Calculated properties

amorphous InGaZnO4, reaction Ga-O + H2 → Ga-H + H-O of one molecule with one Ga-O bond, at one 2.13 Å bond picked for a low transition state, with the attacked Ga bonded to 5 O, and the leaving O to 2 Zn, 1 In and 1 Ga at angles of 93°, 121° and 129° to the bond, with the molecule beside it, before it reacts | r2SCAN+rVV10 (remark: a learned potential made the glass) | Ga···O separation of the attacked centre and the leaving atom: 2.25 angstrom | distance between the attacked Ga and the attacking H of the molecule: 2.62 angstrom | distance between the molecule's attacking and transferred hydrogen atoms: 0.76 angstrom | distance between the leaving O and the transferred H: 2.35 angstrom